DFT results

At the r²SCAN level, BaAu₂Al₄ intermetallic in No. 62 shows a shortest Au–Al bond length of 2.52 Å and a shortest Ba–Al bond length of 3.43 Å. According to r²SCAN, zirconium lead arsenide (Zr₅Pb₃As) in No. 193 has a real relative permittivity (n² − k²) at 633 nm of 3.7 and an imaginary part of the relative permittivity at 633 nm of 21.